Computed values

## carbon [#139]
HSE06+D3(BJ) results
average DOS within approximately ±0.2 eV of the Fermi level: 0.305 states/eV per atom
avg. Fermi velocity v_F: 9.310 10⁵ m/s

## Sc₂GaSb [#63]
GGA-PBEsol results
average DOS within approximately ±0.2 eV of the Fermi level: 0.520 states/eV per atom
shear modulus (VRH average): 39.50 GPa
E_VRH: 100.3 GPa
Poisson's ratio (Hill): 0.270
isotropic aggregate V_P: 4.853 km/s
isotropic aggregate V_S: 2.726 km/s